corundum (aluminum oxide), Ge_{Al}–La_{Al} complex, charge +1, atom: O with 2 Al at 1.85 to 1.90 Å, 1 Ge at 1.93 Å and 1 La at 2.53 Å, 1.9 Å from the defect; r2SCAN ΔSCF (remark: such values missed their lab check); E_B(O 1s) − E_B(O 1s, perfect crystal): 0.22 eV; initial-state term of ΔE_B(O 1s) (defective minus perfect crystal): 0.61 eV; final-state contribution to the O 1s core-level shift relative to the perfect crystal: -0.39 eV
a-HfO2-coated a-Al2O3, O atom (bonded to 1 Al at 1.74 Å and 2 Hf at 2.09 to 2.35 Å; 3.0 Å from the defect's centre; 0.2 Å into the amorphous HfO2 from the interface) at an O vacancy with added H (charge +1; 0.5 Å into the amorphous HfO2 from the interface) in a stack; r2SCAN ΔSCF on HSE06 geometries (remark: atoms' shifts narrowly missed their lab check; one small model of the interface; includes a wider rearrangement of the stack; atoms move off their sites); XPS binding-energy shift of O 1s from the same atom's defect-free value: -0.42 eV